Calculated properties

Brittle cleavage along a (100) sheet of Ta solutes occupying Ti lattice sites in TiN [Fm-3m, cubic] (Ta coverage 2.79 nm⁻², i.e. 1 per 4 surface primitive cells, neutral supercell, 2.12 Å interplanar spacing at the cut, both fracture faces terminated by Ti and N) was studied in r2SCAN (remark: not checked against measurements), where its change in the relaxed work of separation per Ta atom (its segregation energy from the crystal to the new surface, negative if it embrittles) equals -0.22 eV, its relative change in the relaxed work of separation (from the pure crystal's) equals -3.3 % and its relaxed work of separation (both faces together) equals 2.86 J/m².
Cleavage through a sheet of Ta on Cu sites in the (100) plane of Cu [Fm-3m] (3.92 Ta per nm² or 1 per 4 primitive cells of the plane, neutral cell, cut between atomic planes 1.79 Å apart) was studied in r2SCAN (remark: this method missed its lab check), where its change in the relaxed work of separation per Ta atom (its segregation energy from the crystal to the new surface, negative if it embrittles) equals 0.49 eV and its relative change in the relaxed work of separation (from the pure crystal's) equals 8.9 %.